| crystal | symmetry | system | functional | remark | result |
|---|---|---|---|---|---|
| Ag<sub>2</sub>BiGaO<sub>4</sub> | P-3m1 | - | HSE06 | - | cell volume per atom 14.9 Å3/atom |
| FeAu | P4/nmm | - | WC | - | magnetic moment 1.33 Bohr magnetons per atom |
| Cd<sub>2</sub>Mg<sub>5</sub>S<sub>7</sub> | R3m | - | HSE06 | - | calculated band gap 3.30 eV |
| W<sub>3</sub>Ta | Pm-3n | - | MS-B86bl | doubtful | near-Fermi-level density of states (DOS, window half-width ≈ 0.2 eV) 0.660 states/eV per atom |
| Cs<sub>2</sub>OsO<sub>2</sub>F<sub>4</sub> | C2/m | - | r2SCAN | - | mean Cs–neighbor distance (12 nearest neighbors) 3.196 angstrom |
| NiAs-type PtSn | P6<sub>3</sub>/mmc | biaxial ε<sub>∥</sub> = +1.6%, (11-20) plane | PBEsol | - | near-Fermi-level density of states (DOS, window half-width ≈ 0.2 eV) 0.381 states/eV per atom; ⟨v<sub>F</sub>⟩ 9.356 10⁵ m/s; energy difference ΔE with respect to the unstrained lattice 5.980 meV/atom; mean in-plane normal stress in the tension-positive convention 2.904 GPa |
| MgZr<sub>3</sub>As | Pm-3m | - | MS2 | - | near-Fermi-level density of states (DOS, window half-width ≈ 0.2 eV) 0.723 states/eV per atom |
| LaAsO<sub>3</sub> | R3m | - | PBEsol | - | bulk modulus K 52 GPa |